Calculated properties

Within r2SCAN+rVV10, monoclinic S5Sn2Tl2(10-1) in C2/c, monoclinic is found to have a surface energy of 0.36 J/m2.

tetragonal IrRhTe2Y2(102) in I-42d, tetragonal was studied in r2SCAN+rVV10, where its surface energy equals 1.19 J/m2.

The (001) surface of BaPbZrPoO6 in C2/c was studied in DFT-r2SCAN (remark: perhaps lowered by a distortion), where its surface energy equals 0.57 J/m2.

triclinic Cr11Cs2Rb8Te16(011) in P1, triclinic was studied in DFT-r2SCAN, where its surface energy equals 0.20 J/m2.